When a freestanding sheet of Sb2S2Te is calculated with LDA, the VBM depth below vacuum is 6.08 eV.
When a freestanding sheet of AlGaSeS (two layers, turned 180°, Se over S) is calculated with HISS (remark: doubtful), the VBM depth below vacuum is 5.72 eV.
We ran r²SCAN+D3(BJ) on a sheet of GaSe (two layers, parallel, Se over Se) and found that its VBM depth below vacuum is 5.79 eV.
We ran LDA on a freestanding sheet of NbS2H (two layers, parallel, S over H) and found that its VBM depth below vacuum is 6.41 eV.
When a sheet of Sb2SSe2 (two layers, parallel, Se over S) is calculated with rev-vdW-DF2, the VBM depth below vacuum is 5.46 eV.
When a freestanding sheet of SiS2 (silicon(IV) sulfide) (two layers, parallel, S over S) is calculated with HSE06+D3, the VBM depth below vacuum is 7.01 eV.
When a freestanding sheet of LaFI2 (two layers, parallel, I over La) is calculated with LDA, the VBM depth below vacuum is 6.68 eV.
When a freestanding sheet of Sc2Se3 (scandium sesquiselenide) (two layers, parallel, Se over Sc) is calculated with LDA, the VBM depth below vacuum is 6.45 eV.
When a freestanding sheet of ordered In0.5Ga0.5Se (two layers, parallel, Se over Se) is calculated with r²SCAN+D3(BJ) (remark: doubtful), the VBM depth below vacuum is 5.70 eV.
We ran HSE06@PBE on a freestanding sheet of CdBr2 (cadmium dibromide) (two layers, parallel, Br over a deeper Br) and found that its VBM depth below vacuum is 7.97 eV.
We ran rVV10 on a freestanding sheet of VSe2H (two layers, parallel, Se over Se) and found that its VBM depth below vacuum is 5.75 eV.
We ran HSE06 on a freestanding sheet of Ga2Mn2Se5 (two layers, parallel, Se over Ga) and found that its VBM depth below vacuum is 4.53 eV.